Simulation summary

Within the Boltzmann equation for a metal (r²SCAN, scaled by Ziman's formula, with PBEsol's spin-orbit correction), HfCoAl2 [Cmcm] is found to have a phonon-limited resistivity at 77 K by Ziman's formula in r2SCAN, with any correction for spin-orbit coupling of 4.16 μΩ cm.
Within r2SCAN, Sc8Hf3TaN12 [C2, No. 5] is found to have a density of 7.62 g/cm³, an energy above competing phases of 21 meV/atom, a cohesive energy of 6.96 eV/atom and a states at Fermi level of 0.22 per eV per atom.
Within r²SCAN+rVV10, the (001) surface of NdBi2 [Cmcm] is found to have a surface energy of 0.66 J/m2.
Within r2SCAN, PdCu3Zn4 [I4/mmm, No. 139] is found to have an energy of formation of -0.22 eV/atom.
Within r²SCAN+rVV10, a (11-21)-oriented surface of NF3 (nitrogen(III) fluoride) [P63mc, No. 186] is found to have a surface energy of 0.09 J/m2.
Within HSE06, on the structure from r²SCAN+U, of the electrons alone, at long wavelengths, Na4Cu2TiGeO8 [P-1] is found to have a refractive index of 1.943 and a birefringence of 0.372.
Y4C2F [Imma, No. 74] was studied in r2SCAN, where its volume equals 19.0 Å³/atom.
Within r²SCAN+U, Sm2NiTiO6 [P21/c, No. 14] is found to have a volume of 11.7 Å³/atom.
AlTiN2 [P4/mmm, No. 123] was studied in r²SCAN+rVV10, where its volume equals 9.0 Å³/atom.
Within r²SCAN+rVV10, KHg2NbMo2Te2Se4 [C2, No. 5] is found to have a volume of 24.2 Å³/atom.
Within r²SCAN+rVV10, an Y2BiTe3(111) slab [P-4m2, No. 115] is found to have a surface energy of 0.53 J/m2.
Experiment gives Mn4N (Pm-3m) a formation enthalpy of -130.5 kJ/mol (298 K). Within r2SCAN, antiperovskite tetramanganese nitride is found to have an energy of formation of -0.31 eV/atom.
Within r²SCAN+rVV10, K4Sr28Sn11Bi28 [P-4, No. 81] is found to have a density of 5.92 g/cm³, an energy above competing phases of 77 meV/atom and a cohesive energy of 3.14 eV/atom.
Within r2SCAN, BiGaO3 [Cm, No. 8] (remark: without LO-TO splitting) is found to have a top optical phonon of 650 cm-1.
Within r2SCAN, a Rb2Sn2O3(100) slab [P42/nnm, No. 134] is found to have a surface energy of 0.48 J/m2.
Ti2BeB3 [Imm2, No. 44] was studied in r2SCAN, where its bulk modulus equals 221 GPa.